With r2SCAN, we obtain for KPaAs₂O₈ (space group P3̄m1, no. 164) an energy separation ΔE to the next valence band of 0.00 eV.
Calculations on RbNa2InBr4 (space group P2/m) with r²SCAN+rVV10 yield an energy separation ΔE to the next valence band of 1.36 eV.
Calculations on C₁₆H₁₅NO (space group P1, no. 1) with r²SCAN+rVV10 yield an energy separation ΔE to the next valence band of 0.05 eV.
Calculations on BiAlO3 (space group Pmc21) with r2SCAN yield an energy separation ΔE to the next valence band of 0.41 eV.
Calculations on sodium tellurate(VI) (space group Pbcn, no. 60) with r2SCAN yield an energy separation ΔE to the next valence band of 0.00 eV.
Calculations on silicon(IV) oxide (space group P2₁3, no. 198) with r2SCAN yield an energy separation ΔE to the next valence band of 0.00 eV.
Calculations on Nb₃ScS₆ (space group P6₃22, no. 182) with r2SCAN yield an energy separation ΔE to the next valence band of 0.34 eV.
Calculations on Li₂TlCO₇P (space group P2₁/m, no. 11) with r2SCAN yield an energy separation ΔE to the next valence band of 0.00 eV.